crystal	symmetry	functional	result
MgAg2In	Fm-3m	r²SCAN	Bader partial charge averaged over Mg sites 1.59 e; Bader partial charge averaged over Ag sites -0.81 e; Bader partial charge averaged over In sites 0.03 e
Cu₂IrIn	P4/mmm	r²SCAN	Bader partial charge averaged over Cu sites 0.07 e; Bader partial charge averaged over Ir sites -0.85 e; Bader partial charge averaged over In sites 0.70 e